Calculated properties

monoclinic Na2Zn3F8 (C2/m) / r2SCAN / bulk modulus: 56 GPa